First-principles data

amorphous mixed oxide of indium, gallium and zinc in the atomic proportions 1:3:6, Ga atom (bonded to 4 O; 3.61 Å from the defect) at an O vacancy holding one H (charge -1; as H on metal; the missing O was bonded to 2 Ga and 2 Zn; nearest metals Ga at 1.8 Å, Ga at 2.2 Å, Zn at 2.4 Å, Zn at 2.6 Å and Zn at 2.9 Å) by r²SCAN (remark: such values missed their lab check; a learned potential made the glass; metals trap two of the electrons, and in HSE06 such forms are almost never as stable as charge +1; the sign means little, as η is near 1) → quadrupole interaction constant C_Q of the ⁷¹Ga nucleus -9.4 MHz, η (EFG) 0.97
amorphous oxide of Ga and Zn in the atomic ratio 1:5, O atom (neighbours Ga at 1.82 Å (which has 4 O), Ga at 1.92 Å (4 O), Zn at 2.08 Å (4 O), Zn at 2.30 Å (3 O); 2.85 Å from the defect) at interstitial H (charge -1; as H on metal; nearest metals Zn at 1.6 Å, Zn at 2.7 Å, Zn at 2.8 Å, Zn at 3.0 Å and Zn at 3.2 Å) by LAK on r2SCAN geometries (remark: such values missed their lab check; a learned potential made the glass; usually not the lowest form at this charge; includes a lasting rearrangement of the glass) → ¹⁷O quadrupolar coupling constant C_Q 1.40 MHz, η (EFG) 0.30
bare W(110), reaction MoCp2H2 → C10H11Mo* + H* (by C-H scission; MoCp2H2 = bis(cyclopentadienyl)dihydridomolybdenum) at a full inhibitor layer of (dimethylamino)trimethylsilane (bound by SiMe3(NMe2) → SiC5H14N* + ½ H2; 2.0 per nm²), 1.48 nm² cell by r2SCAN+rVV10 (remark: not checked against measurements; other bonds change too; the inhibitors move aside, over an unknown barrier; the top may be a constrained point on the way into the layer) → energy of the transition state with respect to the separated reactants 1.41 eV
a-InGaZnO4, O atom (bonded to 2 In and 1 Ga; to 2 In, 1 Ga and 1 Zn without the defect; 3.55 Å from the defect) at an O vacancy holding one H (charge -1; as H on metal; the missing O was bonded to 2 In and 1 Zn; nearest metals In at 1.9 Å, Zn at 2.2 Å, In at 2.2 Å, Ga at 3.3 Å and Ga at 3.6 Å) by LAK on r2SCAN geometries (remark: such values missed their lab check; a learned potential made the glass; it may ionize in a larger cell; metals trap two of the electrons, and in HSE06 such forms are almost never as stable as charge +1; includes a lasting rearrangement of the glass) → ¹⁷O quadrupolar coupling constant C_Q 3.02 MHz
gas-phase dissociation AlMeI⁻ → AlI⁻ + CH3 by ωB97M-V//ωB97X-D3(BJ) (remark: not checked against measurements) → reaction energy for dissociation at 0 K 2.92 eV
gas-phase ion-pair formation e⁻ + GaMe(OH) → GaMe⁺ + OH⁻ + e⁻ by CCSD(T)//ωB97X-D3(BJ) (remark: not checked against measurements) → thermochemical onset at 0 K 9.01 eV
SiH3SiH(ads) → SiH3(ads) + SiH(ads) on mixed-terminated (Ni/Si) NiSi(111) by rev-vdW-DF2 (remark: the surface itself rearranges) → breaking Si–Si bond length in the transition state 2.51 angstrom, TS imaginary mode frequency with a frozen slab (absolute value) 95 1/cm, net charge on the adsorbate at the saddle point (Bader partitioning) 0.02 e, zero-point energy correction to the forward activation energy -0.03 eV
bare Rh(111), N atom (bonded to 3 Rh of the surface) of adsorbed atomic N, coverage 1.01 per nm² by r2SCAN on r2SCAN+rVV10 geometries → ground-state partial charge on N from Bader analysis -0.67 e, Bader charge of N with the core hole (hole charge included) -0.79 e, extra electrons in the adsorbate's Bader volumes with the core hole relative to the ground state (overestimate of charge transfer) 1.12
freestanding ZrO2 membrane with (100) faces and 4 cation layers, derived from the polar oIII polymorph (Pca2_1), polar axis along c, clean surfaces by r2SCAN on r2SCAN+rVV10 geometries (remark: not checked against measurements) → polymorph energy of the bulk from which the slab was cut, measured from the monoclinic (P21/c) bulk 50.0 meV per cation
the gas-phase dissociative ionization e⁻ + Rh(PF3) → Rh⁺ + PF3 + 2 e⁻ by r2SCAN-D4//ωB97X-D3(BJ) (remark: not checked against measurements; an atom's spin-orbit lowering may be too small) → thermochemical onset at 0 K 10.03 eV
2H-MoTe2 [P63/mmc], interstitial F by r2SCAN+rVV10 with HSE06 band edges (remark: a lower state may be missing) → max. stable charge state q 1 e, minimum stable charge q_min -1 e
the gas-phase ligand exchange Al(CH3)2Cl + Al(CH3)2Cl → Al(CH3)Cl2 + Al(CH3)3 by r2SCAN-D4//ωB97X-D3(BJ) (remark: not checked against measurements) → ΔH_rxn at 298 K 17.3 kJ mol⁻¹
the aqueous conversion of [CuI(H2O)4]⁺ (square pyramidal, doublet) to [CuI(H2O)5]⁺ (octahedral, doublet), balanced by liquid water by r2SCAN-D4/SMD//B3LYP-D4 with no outer waters (remark: not checked against measurements) → ΔG°(25 °C) 2.0 kJ mol⁻¹
elementary step SiF2N(CH3)2* → SiFN(CH3)2* + F* on the Si-terminated (011) surface of PtSi (axes b < a < c) by r2SCAN+rVV10//rev-vdW-DF2 (remark: not checked against measurements) → ΔE of reaction with adsorbates at infinite separation -0.15 eV
gas-phase dissociative electron attachment e⁻ + Ir(OMe) → Ir + OCH3⁻ by CCSD(T)//ωB97X-D3(BJ) (remark: not checked against measurements) → thermochemical onset at 0 K 1.36 eV
e + PtCl2(CO)2 → CO + PtCl2(CO)+ + 2e (dissociative ionization, gas phase) by ωB97M-V//ωB97X-D3(BJ) (remark: not checked against measurements) → thermochemical onset at 0 K 11.61 eV
amorphous oxide of In and Ga in the atomic ratio 3:1, metal atom (of those within 4 Å) whose 1s level changes most at interstitial H (charge +1) by LAK ΔSCF on r2SCAN geometries (remark: not checked against measurements; a learned potential made the glass; without the cell's charged background, about 0.2 eV higher per unit of positive charge; some sites aren't minima in HSE06; some sites include a lasting rearrangement of the glass) → Ga 2p ⟨ΔE_b⟩ over 4 Ga sites (zero at the mean Ga binding energy of the film without defects) 0.22 eV, lowest Ga 2p binding energy shift among 4 Ga sites with respect to the Ga average in the defect-free film 0.00 eV, Ga 2p binding energy minus its mean over Ga atoms in the defect-free film, highest of 4 sites where the atom in question is Ga 0.46 eV
(101)-oriented α-cristobalite SiO2 with 4.9 × 10¹⁴ single ≡Si-OH groups per cm², ordered monolayer of the silanetriol C6H7F9O3Si (O-H* + R-Si(OH)3 → O-Si(OH)2R* + H2O, R = 1H,1H,2H,2H-perfluorohexyl), 2.45 molecules per square nanometre, with 1 in the computational cell by rev-vdW-DF2 (remark: this kind of calculation missed its lab check; the silanes aren't cross-linked) → coating thickness t (highest atom of the surface before coating to highest atom of the monolayer, H ignored) 7.3 angstrom
the gas-phase dissociative ionization e⁻ + RhF(CO)3 → Rh(CO)3 + F⁺ + 2 e⁻ by ωB97M-V//ωB97X-D3(BJ) (remark: not checked against measurements) → thermochemical onset at 0 K 21.75 eV
Ni_Al defect in the topmost plane of the Al-terminated (110) surface of Al3Ti by rev-vdW-DF2 (remark: this method missed its lab check on pure metals) → E_sub (Ni replacing Al, vs. solid Al and FM solid Ni) 0.57 eV, segregation energy relative to the equivalent site 5.4 Å below the surface (negative if this site is favored) 0.10 eV
SF6 adsorbed on the fluorinated α-Al2O3(0001) surface with a bridging F density of 15.3 nm⁻², associative (non-dissociative) adsorption at 0.73 nm⁻² by HSE06-D3//r2SCAN+rVV10 (remark: not checked against measurements) → E_ads (negative for stable adsorption) -0.22 eV
(Ca, Hf)-codoped AlN in the rocksalt structure (8.33% and 8.33% of cation sites, respectively), cell and ions relaxed to zero stress, single Al40Ca4Hf4N48 SQS cell by LDA (remark: not checked against measurements) → a-axis length 4.144 angstrom
amorphous mixed oxide of indium, gallium and zinc in the atomic proportions 2:1:1, Ga atom (bonded to 5 O at 1.81 to 2.16 Å), quenched, defect-free, sample ID 7 by r²SCAN (remark: such values missed their lab check; a learned potential made the glass) → quadrupole interaction constant C_Q of the ⁷¹Ga nucleus 18.7 MHz, η (EFG) 0.61
amorphous TiO2 with 4.1 OH per nm², reaction [C2H3O2]* + MoO2Cl2 → Cl* + [C2H3O2]MoO2Cl* at a full inhibitor layer of acetic acid (bound by AcOH + OH* → C2H3O2* + H2O; 4.1 per nm²), less one molecule per cell,, 1.46 nm² cell by r2SCAN+rVV10 (remark: not checked against measurements; one patch of a glass that a learned potential made) → reaction energy with the products still adsorbed, referenced to the separated reactants -0.54 eV
dissociation of adsorbed CH3CH2CH2CH3 into adsorbed CH3CH2CH2CH2 and H on the Al/Ir-terminated IrAl(110) surface by r2SCAN+rVV10//rev-vdW-DF2 (remark: not checked against measurements) → ΔE of reaction with adsorbates at infinite separation -0.22 eV
a free-standing (111) film of 5 cation layers cut from rhombohedral (R3) HfO2, indexed on a 5.1 × 5.1 × 5.1 Å cell, with 2 H2O taken up on each face per 44 Å² cell, faces named by its polarization as cut by r2SCAN+rVV10 (remark: not checked against measurements; the film left that phase as it relaxed, and what it became depends on the search) → surface excess stress per side of the slab, parallel to the 7.13 Å cell axis (negative if compressive) -0.20 N/m, excess in-plane normal force per unit width per face perpendicular to the 7.13 Å cell edge (positive in tension) -0.35 N/m, absolute excess shear stress per surface along the 7.13 Å lattice vector 5.01 N/m
dissociation of gaseous Rh(OAc)3⁻ into Rh(OAc)2 and OAc⁻ by ωB97M-V//ωB97X-D3(BJ) (remark: not checked against measurements) → reaction energy for dissociation at 0 K 1.81 eV
a-Al2O3/a-InGaZn4O7 stack, O vacancy with added 2 H (charge +4; 0.1 Å into the amorphous InGaZn4O7 from the interface; nearest its centre are O at 1.6 Å, Zn at 1.8 Å and O at 2.0 Å) in a stack by PBEsol on HSE06 geometries (remark: atoms' shifts narrowly missed their lab check; one small model of the interface; includes a wider rearrangement of the stack; the passivant doesn't stay bonded at the defect) → initial-state O 1s BE with the defect minus that without it, for one atom 2.7 Å from the defect center 3.55 eV, initial-state Ga 2p BE with the defect minus that without it, for one atom 2.8 Å from the defect center 0.58 eV, initial-state Zn 2p BE with the defect minus that without it, for one atom 2.8 Å from the defect center 1.39 eV, initial-state O 1s BE with the defect minus that without it, for one atom 2.8 Å from the defect center 1.79 eV, initial-state O 1s BE with the defect minus that without it, for one atom 3.1 Å from the defect center 0.73 eV, initial-state O 1s BE with the defect minus that without it, for one atom 3.3 Å from the defect center 0.65 eV
GaAs [F-43m], in hydrostatic tension by r²SCAN → stiffness of the softest long-wavelength acoustic mode at 12% mean linear strain 19.6 GPa
Y4C5 [Pbam], r2SCAN-relaxed structure, c < a < b by LAK → ρλ along the a axis at constant λ 26.4 ×10⁻¹⁶ Ω m², (ρ₀λ)_b, constant mean free path 23.6 ×10⁻¹⁶ Ω m², ρλ along the c axis at constant λ 16.3 ×10⁻¹⁶ Ω m², resistivity times electron mean free path (same λ for all states, from the directional mean of the conductivity) 21.2 ×10⁻¹⁶ Ω m²
dissociative electron attachment to gas-phase TiCl(NH3) producing TiCl⁻ and NH3 by B2GP-PLYP-D3(BJ)//ωB97X-D3(BJ) (remark: not checked against measurements; a ground state's spin is unsure) → thermochemical onset at 0 K -0.04 eV
rhodium aluminide (RhAl) [Pm-3m], chlorine trapped by the aluminum vacancy, Cl with 8 Rh and 6 Al neighbors, including Al vacancy formation, chemical potentials from gaseous Cl2 for Cl and the pure element for Al by r2SCAN+rVV10 on rescaled r2SCAN geometries (remark: not checked against measurements) → dissolution energy neglecting zero-point vibrations 4.77 eV, dissolution energy with r2SCAN zero-point correction 4.78 eV